formula & space group & case & experiment & functional & remark & result \\
\hline
Li$_{10}$GeP$_{2}$S$_{12}$ & P4$_{2}$mc, #105 & - & Li10GeP2S12 (P42/nmc): density = 2.1 g/cm³ (approximate value) & HSE06 & - & crystallographic density D$_{x}$ 2.020 g cm⁻³; mean nearest-neighbour distance 2.233 Å; unit-cell parameter a 8.763 Å; c lattice constant 12.61 Å; average Ge-site bond length (4 nearest neighbors) 2.223 Å \\
FeOCl & - & nanosheet & - & LDA & not the ground state & net magnetization 1.4 Bohr magnetons per atom \\
PbCdTeSe & P4/mmm, #123 & - & - & PBEsol & - & average volume per atom 28 Å³/atom \\
Ge$_{4}$RuP$_{4}$ & P1, #1 & uniaxial [100] strain of -0.75% & - & r2SCAN & - & average volume per atom 18 Å³/atom \\
C18Cl12 & C2/c & - & - & r2SCAN+D3(BJ) & - & hole effective mass (harmonic mean over directions) 6.005 m_0 \\
SrLi$_{2}$O$_{2}$ & I4$_{1}$/amd, #141 & - & - & revPBE0 & - & calculated bandgap 5.4 eV \\
Co$_{2}$IrNi$_{3}$Ga$_{2}$ & P$\bar{4}$m2, #115 & under biaxial strain of +0.75% in the (001) plane & - & r2SCAN & - & calculated bandgap 0.0 eV \\
Ni$_{2}$Te & Cmcm, #63 & in the unit cell of Ni$_{2}$Se & - & r2SCAN & - & mean density of states in a window of roughly ±0.2 eV centred on E$_{F}$ 0.938 states/eV per atom \\
C$_{2}$ZnN$_{2}$Se$_{2}$ & C2/m, #12 & at 0.5 gigapascals & - & HSE06+D3(BJ) & - & calculated bandgap 2.1 eV \\
YFeGe & P4/nmm, #129 & - & - & PBEsol & - & formation energy -0.6 eV/atom \\
Pb$_{2}$TiO$_{4}$ & I4/mmm, #139 & - & - & TM & - & average volume per atom 14 Å³/atom \\
C21H12OSe2 & P2/c & - & - & r2SCAN+rVV10 & doubtful: the cells may differ in a second way, such as a distortion that only some of them made, so their differences needn't come from the stated change & average volume per atom 10 Å³/atom \\